Computed values

Formula	System	Theory	Remark	Result
P at the Σ3 CSL twist boundary on the (110) plane of bcc Mo	substituting for Mo, 2.37 solute atoms per nm²	r2SCAN + Landauer transport	this method missed its lab check on pure metals' clean boundaries; the solute changed the boundary's structure; may not be converged	specific resistance added to the clean boundary's 0.179 fΩ m²; specific resistance 0.939 fΩ m²; mean electron reflection probability 52.0 %; Landauer conductance per area 0.5545 ×10¹⁵ S/m²
symmetric [1-10] tilt grain boundary on the (112) plane of C11b MoSi2 containing Si in place of Mo	4.89 solute atoms per nm²	PBEsol + Landauer transport	the same calculation in r2SCAN missed its lab check on pure metals' clean boundaries; may not be converged; sensitive to the cell, as the crystal has few channels	specific resistance added to the clean boundary's -5.7 fΩ m²; specific resistance 7.96 fΩ m²; mean electron reflection probability 53.5 %; Landauer conductance per area 0.06720 ×10¹⁵ S/m²
S in the core of the Σ13 (431)[-111] STGB in FCC Cu	substituting for Cu, 3.07 solute atoms per nm²	r2SCAN + Landauer transport	this method missed its lab check on pure metals' clean boundaries; may not be converged	specific resistance added to the clean boundary's 0.432 fΩ m²; specific resistance 0.573 fΩ m²; mean electron reflection probability 39.8 %; Landauer conductance per area 0.6948 ×10¹⁵ S/m²
Ta substituting for Al at the Σ3 (112)[1-10] symmetric tilt grain boundary in CsCl-type NiAl	4.98 solute atoms per nm²	LAK + Landauer transport	the same calculation in r2SCAN missed its lab check on pure metals' clean boundaries; may not be converged	specific resistance added to the clean boundary's 0.77 fΩ m²; specific resistance 1.08 fΩ m²; mean electron reflection probability 52.9 %; Landauer conductance per area 0.4917 ×10¹⁵ S/m²
Ta at the Σ5 (210)[001] symmetric tilt grain boundary in fcc Ir	substituting for Ir, 6.05 solute atoms per nm²	r2SCAN + Landauer transport	this method missed its lab check on pure metals' clean boundaries; may not be converged	specific resistance added to the clean boundary's 0.681 fΩ m²; specific resistance 1.14 fΩ m²; mean electron reflection probability 70.0 %; Landauer conductance per area 0.6157 ×10¹⁵ S/m²
Si substituting for Ti at the asymmetric 82° grain boundary (-1 3 -2)/(-1 0 1) in C54 TiSi2	lowest arrangement found, 9.93 antisite atoms per nm², with a the shortest axis and c the longest	r2SCAN + Landauer transport	this method missed its lab check on pure metals' clean boundaries; includes any change in the boundary's own structure; a lower structure may exist	specific resistance added to the clean boundary's 1.39 fΩ m²
O-doped asymmetric Σ75 (3 -4 0)/(2 -11 10) grain boundary (52.2°) in CsCl-type RuAl	lowest arrangement found, 1.5 solute atoms per nm²	LAK + Landauer transport	the same calculation in r2SCAN missed its lab check on pure metals' clean boundaries	specific resistance added to the clean boundary's 0.182 fΩ m²; specific resistance 1.59 fΩ m²; mean electron reflection probability (incident from the (3 -4 0) grain) 68.3 %; mean electron reflection probability (incident from the (2 -11 10) grain) 68.5 %; Landauer conductance per area 0.4288 ×10¹⁵ S/m²
Mn at the Σ5 (310)[001] symmetric tilt grain boundary in fcc Rh	substituting for Rh, 1.09 solute atoms per nm²	r2SCAN + Landauer transport	this method missed its lab check on pure metals' clean boundaries; what a magnetic solute adds depends strongly on the functional; may not be converged	specific resistance added to the clean boundary's -0.005 fΩ m²; specific resistance 0.520 fΩ m²; mean electron reflection probability 55.1 %; Landauer conductance per area 1.061 ×10¹⁵ S/m²
O interstitial at the 53° asymmetric GB (12 -10 -2 3)/(-4 -6 10 13) in hcp Ru	site ranked 118 of 161 from the most stable by a learned potential, 0.77 solute atoms per nm²	r2SCAN + Landauer transport	this method missed its lab check on pure metals' clean boundaries	specific resistance added to the clean boundary's 0.058 fΩ m²; specific resistance 0.845 fΩ m²; mean electron reflection probability (incident from the (12 -10 -2 3) grain) 53.8 %; mean electron reflection probability (incident from the (-4 -6 10 13) grain) 60.7 %; Landauer conductance per area 0.6775 ×10¹⁵ S/m²
Si substituting for Ni at the (101) twin boundary in MnP-type NiSi	1.98 solute atoms per nm²	PBEsol + Landauer transport	the same calculation in r2SCAN missed its lab check on pure metals' clean boundaries; a lower structure may exist; may not be converged	specific resistance added to the clean boundary's -0.31 fΩ m²; specific resistance 1.30 fΩ m²; mean electron reflection probability 45.1 %; Landauer conductance per area 0.3473 ×10¹⁵ S/m²
L12 Al3Sc Σ5 (210)[001] symmetric tilt boundary with Ru replacing Al	2.68 solute atoms per nm²	PBEsol + Landauer transport	the same calculation in r2SCAN missed its lab check on pure metals' clean boundaries; may not be converged	specific resistance added to the clean boundary's 0.99 fΩ m²; specific resistance 2.47 fΩ m²; mean electron reflection probability 58.9 %; Landauer conductance per area 0.2380 ×10¹⁵ S/m²
O at the asymmetric 31° grain boundary (-5 -3 4)/(-3 2 1) in θ-CuAl2	lowest arrangement found, 5.44 solute atoms per nm²	r2SCAN + Landauer transport	this method missed its lab check on pure metals' clean boundaries; the solute changed the boundary's structure	specific resistance added to the clean boundary's 0.473 fΩ m²; specific resistance 1.47 fΩ m²; mean electron reflection probability (incident from the (-5 -3 4) grain) 58.9 %; mean electron reflection probability (incident from the (-3 2 1) grain) 57.6 %; Landauer conductance per area 0.3956 ×10¹⁵ S/m²
Si at the Σ5 (310)[001] symmetric tilt grain boundary in fcc Al	substituting for Al, 3.96 solute atoms per nm²	PBEsol + Landauer transport	the same calculation in r2SCAN missed its lab check on pure metals' clean boundaries; may not be converged	specific resistance added to the clean boundary's 0.012 fΩ m²; specific resistance 0.330 fΩ m²; mean electron reflection probability 33.3 %; Landauer conductance per area 1.011 ×10¹⁵ S/m²